DFT results

r²SCAN+D3(BJ) predicts that Al5PAs4 in I-4m2 has a cell volume per atom of 22 A^3/atom.
Stillinger-Weber (force field) gives CdTe (+4.5% uniaxial strain parallel to [110]) a strain energy per atom of 10.92 meV atom⁻¹ and a uniaxial stress (tension positive) of 2.278 GPa.
PET-OMat-S (machine-learned potential) gives YPd2Ge2 in I4/mmm (-0.5% uniaxial strain parallel to [100]) a strain energy per atom of 0.133 meV atom⁻¹ and a uniaxial stress (tension positive) of -0.446 GPa.
PBEsol+DMFT predicts that TiAl3 in Fmmm has a long-time d-shell moment in the paramagnet (maximum over sites) of 0.135 μB, a largest instantaneous d-shell magnetic moment of 1.670 μB and a m*/m_band of 1.138.
r2SCAN meta-GGA predicts that RbY2TlS4 in P-6m2 has an effective mass of electrons of 0.85 m0.
DFT (PBEsol) predicts that PtCu2Al4 in Cmmm has a calculated bandgap of 0.0 eV.
vdW-DF-C09 gives ZrVS4 in P2/m a density of states within about 0.2 eV of the Fermi energy of 0.528 states/eV per atom, a spin polarization near the Fermi level of 72.51 % and a highest spin moment of any atom of 1.001 μB.
DFT-LDA gives CaBa2Br6 in R-3m a cell volume per atom of 35 A^3/atom.
DFT (PBEsol) gives Na2InScS4 in P-3m1 an effective mass of electrons of 0.64 m0.
HISS gives HfZrNiS4 in Cm (under biaxial strain of +2% in the (001) plane) a calculated direct band gap of 1.301 eV, a strain energy per atom of 7.456 meV atom⁻¹ and an average in-plane normal stress (+ tensile, − compressive) of 2.986 GPa.
SevenNet-l3i5 (machine-learned potential) predicts that NbAuAl in P6_3/mmc has a bulk modulus B of 171 GPa.
DFT (PBEsol) gives ordered AlP0.25As0.25Sb0.5 in P-4m2 a cell volume per atom of 25 A^3/atom.
r2SCAN meta-GGA predicts that InAl4As4Sb in Imm2 has a lowest zone-center optical phonon frequency (negative if imaginary) of 54.60 cm^-1, a κ_l,avg (300 K) of 25.33 W/(m K) and a direction-averaged lattice contribution to the thermal conductivity at 300 K with every element isotopically pure of 25.52 W/(m K).
DFT-LDA gives Zr2Cd3 in P4/nmm (remark: doubtful) a density of states within about 0.2 eV of the Fermi energy of 0.711 states/eV per atom.
r2SCAN meta-GGA gives BaCu2HfS4 in I222 (+1.2% uniaxial strain parallel to [100]) a longest Hf–X distance (X = first-shell neighbor) of 2.406 Å and a mean ε_trans of -0.423 %.
r2SCAN meta-GGA predicts that ZrSn2S4Se2 in P3m1 (+1.5% uniaxial strain parallel to [11-20]) has a calculated bandgap of 0.9 eV.
HISS predicts that ZrNbAs in I4/mmm (under biaxial strain of -1.6% in the (001) plane) (remark: doubtful) has a strain energy per atom of 10.34 meV atom⁻¹.
MACE-MPA-0 (machine-learned potential) gives BaAg2GaS4 in I-42m a cell volume per atom of 24 A^3/atom.
revTPSS predicts that WC-type MoN has a calculated bandgap of 0.0 eV. In experiments on MoN (phase not stated), the band gap is 0 eV (a metal, no gap).
MACE-MPA-0 (machine-learned potential) predicts that Cs2VOF5 in I4mm has a lowest zone-center optical phonon frequency (negative if imaginary) of 16.98 cm^-1.
PET-OMAD-S (machine-learned potential) gives SrMgAl2Ge2 in P-3m1 a cell volume per atom of 21 A^3/atom.
HSE06 hybrid DFT predicts that Nb4Ni in C2/m has a cell volume per atom of 16 A^3/atom.
HSE06 hybrid DFT predicts that KIn3As2Te2 in P-4m2 has a calculated direct band gap of 0.894 eV.
HSE06 hybrid DFT predicts that Ca2Mg2AsS2Cl in Imm2 has a calculated bandgap of 2.6 eV.
HSE12 gives ZrCu2Sn in Fm-3m a density of states within about 0.2 eV of the Fermi energy of 0.319 states/eV per atom, a Fermi velocity averaged over the Fermi surface of 6.099 10⁵ m/s, a Hill-averaged shear modulus G_H of 37.78 GPa, a Hill Young's modulus E_H of 103.0 GPa, a stiffness matrix element C11 of 159.2 GPa and a stiffness matrix element C12 of 108.8 GPa.
DFT-LDA gives LaFe2C2 in Fmmm a density of states within about 0.4 eV of the Fermi energy of 0.704 states/eV per atom.
PBEsol+D3(BJ) gives BaN6 in Fddd (at the lattice parameters of CaN6) a calculated direct band gap of 3.839 eV.
DFT (PBEsol) predicts that ZrIrPtZn in I-4m2 has a θ_D^el of 307.7 K.
r2SCAN meta-GGA gives Sc2GeS in R-3m a cell volume per atom of 20 A^3/atom.
HSE06 hybrid DFT gives VSn in Cmmm a cell volume per atom of 19 A^3/atom.
DD-RSH-CAM gives spinel CdIn2O4 in Fd-3m (+1.2% biaxial strain in the (111) plane) a calculated bandgap of 3.6 eV.
DFT (PBEsol) predicts that ordered Mg0.2Cd0.8O in I-4 has a cell volume per atom of 15 A^3/atom.